Simulation summary

tetragonal Pt$_2$MnHf [I4/mmm, No. 139] by AM05 => density of states within about 0.2 eV of the Fermi level 0.683 states/eV per atom, mean Fermi velocity 4.112 10⁵ m/s, spin polarisation near the Fermi level -49.01 %, largest spin moment on one atom 3.442 μB
tetragonal ordered Mo$_{0.25}$W$_{0.75}$O$_3$ [P4, No. 75] by MACE-MPA-0 (machine-learned potential) (remark: doubtful: the cell and its end members may not have kept one structure) => energy of mixing from WO3 and MoO3 in the P4/ncc structure 4.443 meV/atom
trigonal Ga$_5$InP$_5$Sb [P3m1, No. 156], using the InGa$_5$As$_5$Sb cell parameters by HISS => calculated smallest direct gap 0.507 eV
trigonal CuAs [P$\bar{3}$m1, No. 164] by r2SCAN => density of states within about 0.2 eV of the Fermi level 0.372 states/eV per atom, mean Fermi velocity 7.663 10⁵ m/s, Drude plasma energy (mean over directions) 6.205 eV, Drude plasma energy (in the basal plane) 6.660 eV, Drude plasma energy (along c) 5.176 eV, resistivity times mean free path, ρλ (mean over directions) 11.06 10⁻¹⁶ Ω m²
trigonal Ta$_2$V [P$\bar{3}$m1, No. 164], using the VMo$_2$ cell parameters by PBEsol => resistivity times mean free path, ρλ (in the basal plane) 4.752 10⁻¹⁶ Ω m², resistivity times mean free path, ρλ (along c) 4.261 10⁻¹⁶ Ω m²
orthorhombic NaK$_2$I$_2$Br [Immm, No. 71] by PET-OMat-S (machine-learned potential) => bulk modulus 12 GPa
tetragonal ordered Cs$_{0.5}$K$_{0.5}$MgSb$_{0.25}$As$_{0.75}$ [I4mm, No. 107], under biaxial strain of +1.5% in the (001) plane by PBEsol+D3(BJ) => energy relative to the unstrained cell 2.244 meV/atom, mean in-plane stress, positive in tension 0.865 GPa
trigonal In$_4$NPAs$_2$ [P3m1, No. 156], under biaxial strain of +1.5% in the (10$\bar{1}$0) plane by HSE06 => volume 24.7 Å³/atom
hexagonal barium oxide (BaO) [P6$_3$/mmc, No. 194], initial structure: wurtzite by HSE06 => calculated band gap 3.40 eV; vs lab value: BaO (cubic, Fm-3m): band gap 3.8 eV (300 K)
hexagonal YRbS$_2$ [P6$_3$/mmc, No. 194], (10$\bar{1}$0) biaxial strain, ε$_∥$ = +2.25%, ε$_⊥$ = 0 by HSE06 => lowest optical phonon at the zone centre (negative if imaginary) 39.34 cm⁻¹
tetragonal TlLi$_2$AsO$_4$ [I$\bar{4}$2m, No. 121] by PBEsol => calculated band gap 2.64 eV
trigonal ZnCd$_5$Se$_2$Te$_4$ [P3m1, No. 156] by HSE06 => volume 32.1 Å³/atom